- CoIrPt4 (space group C2/m): SOGGA11 magnetization M 0.51 μB/atom